Computed values

Crystal & Symmetry & Case & Theory & Remark & Conduction-band effective mass [m₀] & lab value \\
\hline
ScIn$_2$AlN$_4$ & Pmmm & - & DFT (PBE) & - & 0.14 & - \\
Cd2Hg2Zn4P4Br3Cl & Fmm2 & - & DFT-LDA & - & 0.15 & - \\
α-Hg$_2$MoO$_4$ & - & atomically thin sheet, 2 monolayers & r²SCAN+rVV10 & - & 0.44 & - \\
Na$_3$BSeS$_2$ & C2/c & - & r²SCAN+D3(BJ) & - & 1.36 & - \\
ScGe2SbS5 & P3m1 & - & DFT-LDA & doubtful & 0.79 & - \\
LiCa$_2$Mg$_2$B$_3$N$_6$ & Fmmm & - & DFT-LDA & - & 0.39 & - \\
MgZn4S5 & I-4 & - & DFT (PBE) & - & 0.20 & - \\
CuI & P4/nmm & - & GLLB-SC & - & 0.23 & CuI (F-43m): electron mass = 0.33 m_e (weighted average over directions) \\